Calculated properties

Formula; Space group; System; Theory; Remark; Highest stable charge [e]; Lowest stable charge [e]
zinc-blende cadmium sulfide; F-43m; point defect I_{S}; r2SCAN with HSE06 band edges; "a further charge may be stable; this method missed its lab check"; 1; 0.00
MgZn3Se4; P-43m; Y on Mg's site, an ordered alloy; DD-RSH-CAM; this method missed its lab check; 1; 0.00
Bi3SbTe6; R-3m; point defect Na_{i}, ordered alloy; DD-RSH-CAM; "a lower state may be missing; this method missed its lab check"; 1; 0.00
ordered Mg0.75Cd0.25Te; P-43m; point defect Ag_{Mg}, ordered alloy; r2SCAN+rVV10 with HSE06 band edges; this method missed its lab check; 1; -1